DFT results

[DFT (r2SCAN)] amorphous In-Ga-Zn oxide (In:Ga:Zn = 1:1:4), Ga atom (bonded to 4 O; 3.76 Å from the defect) at an O vacancy (charge +2; the missing O was bonded to 4 Zn; nearest metals Zn at 1.9 Å, Zn at 2.0 Å, Zn at 2.2 Å, Zn at 2.5 Å and Zn at 3.4 Å) (remark: such values missed their lab check; a learned potential made the glass; includes a lasting rearrangement of the glass): C_Q (e²qQ/h) of ⁷¹Ga = -10.8 MHz, electric-field-gradient (EFG) asymmetry η = 0.36
[HSE06 at r2SCAN's lattice] o-hafnium oxide [Pca21, #29], Ti atom occupying a Hf lattice site complexed with a C atom occupying an O lattice site, charge +2, at a 3-fold site of O, C1 symmetry, local vibrational mode: the only one (remark: its lab check passed, but had no case like this): ω_harm = 997 cm^-1
[ωB97M-V//ωB97X-D3(BJ) (ωB97X-V for some structures)] gas-phase reaction MoO2(acac)2 + cyclo[NHSiH2NHSiH2] → MoO(cyclo[NSiH2NHSiH2])(acac)2(OH), second reactant: a molecular model of a silazane ring of two Si; surface modeled: silicon nitride; acac: acetylacetonate (remark: not checked against measurements; a structure keeps a stray imaginary mode): reaction enthalpy ΔHr (298 K) = 21.1 kJ/mol, Gibbs free energy of reaction at 100 °C and 1 bar = 88.1 kJ/mol, Gibbs free energy of reaction at 200 °C and 1 bar = 107.0 kJ/mol, Gibbs free energy of reaction at 300 °C and 1 bar = 125.8 kJ/mol, Gibbs free energy of reaction at 400 °C and 1 bar = 144.7 kJ/mol
[LAK on r2SCAN geometries] amorphous In-Ga-Zn-O (In:Ga:Zn = 3:1:1), In atom (bonded to 5 O; 3.62 Å from the defect) at an O vacancy holding one H (charge +1; as H on metal; the missing O was bonded to 3 In; nearest metals In at 2.0 Å, In at 2.1 Å, In at 2.3 Å, Zn at 2.8 Å and Ga at 3.3 Å) (remark: such values missed their lab check, which had only other elements; a learned potential made the glass; includes a lasting rearrangement of the glass): ¹¹⁵In C_Q = -193 MHz
[DFT (r2SCAN)] amorphous Ga-Zn mixed oxide with a molar Ga-to-Zn ratio of 1:2, Zn atom (bonded to 4 O; 2.52 Å from the defect) at interstitial H (charge -1; as a hydroxyl; nearest metals Ga at 2.4 Å, Zn at 2.4 Å, Zn at 2.5 Å, Zn at 2.6 Å and Zn at 2.7 Å) (remark: such values missed their lab check; a learned potential made the glass; metals trap two of the electrons, and in HSE06 such forms are almost never as stable as charge +1): zinc-67 quadrupolar coupling C_Q = 18.5 MHz, electric-field-gradient (EFG) asymmetry η = 0.52
[DFT (r2SCAN)] diffusion of the pair of substitutional Ru and a vacancy on Rh sites along the Σ3 (111)[1-10] symmetric tilt grain boundary in CsCl-type RhAl (remark: not checked against measurements): migration barrier Em, [1-10] direction = 2.84 eV, migration barrier Em, [11-2] direction = 2.84 eV, migration barrier along the easiest direction, referenced to bulk = -1.41 eV, migration barrier in the easiest direction minus the bulk's, plus the segregation energy = -1.47 eV
[DFT (r2SCAN)] an extra Co atom in amorphous SiOₓ with x = 1.5, Fermi level at mid-gap (remark: not checked against measurements; the glass is a bond-switching model; no lower charge was tried): lowest-energy charge state = 0.00 e
[hybrid DFT (HSE06)] HfZrO4 [Pc], Ga on Hf's site next to a vacancy of O, polar orthorhombic phase, Hf and Zr in alternate (001) planes, charge -2, spin 1/2, on the O site with 2 Hf and 1 Zr at a mean 2.11 Å, about C1 symmetry, nucleus: Hf with 6 O at 2.03 to 2.33 Å, 3.3 Å from the atom with the most spin (remark: hardly checked against measurements for such a metal; the isotropic part lacks core polarization): ¹⁷⁷Hf HFC principal value Aii (lowest in magnitude) = -3.12 MHz, ¹⁷⁷Hf A-tensor eigenvalue of intermediate magnitude = -3.56 MHz, ¹⁷⁷Hf HFC principal value Aii (greatest in magnitude) = 5.41 MHz